formula & symmetry & system & functional & remark & result & experiment \\
\hline
W$_{13}$Cr$_{3}$ & Amm2, No. 38 & Hf incorporated on the W sublattice ($\mathrm{Hf_{W}}$) (site 2 of 7), substituted fraction x = 1/26 & PET-OMAD-S (machine-learned potential) & - & energy of substitution 0.16 eV & - \\
TaRu$_{3}$Ge$_{2}$ & P4/mmm, No. 123 & - & PBEsol & without LO-TO splitting & highest phonon wavenumber at q = 0 (without LO–TO splitting) 263 cm-1 & - \\
BaPt$_{2}$As$_{2}$ & I4/mmm, No. 139 & P incorporated on the As sublattice ($\mathrm{P_{As}}$), substituted fraction x = 1/10 & PBEsol & - & electronic DOS in a window of about ±0.4 eV centered on the Fermi energy 0.471 states/eV per atom & - \\
Na$_{2}$InGaS$_{4}$ & I-4, No. 82 & - & HSE06 & - & hole conductivity effective mass (directional harmonic mean) 0.714 mₑ & - \\
Zr$_{4}$PdAg(101) slab & P4/mmm, No. 123 & film thickness 12.6 Å & vdW-DF & - & electronic DOS in a window of about ±0.2 eV centered on the Fermi energy 0.855 states/eV per atom & - \\
WRh$_{2}$Cu(100) slab & I4/mmm, No. 139 & film thickness 9.6 Å & PBEsol & - & electronic DOS in a window of about ±0.2 eV centered on the Fermi energy 0.881 states/eV per atom & - \\
LiNbO3-type ZnTiO3 & R3c & Na substituting for Zn, 1 in 8 & vdW-DF2 & - & theoretical widest DOS gap near the Fermi level E$_{F}$ 2.915 eV; theoretical energy gap between occupied and unoccupied states 0.000 eV & undoped ZnTiO3 (R-3): band gap 3.1 eV \\
Rb$_{2}$Pt$_{3}$S$_{4}$(110) slab & Fmmm, No. 69 & film thickness 8.3 Å & HSE06 & - & theoretical energy band gap 0.00 eV & - \\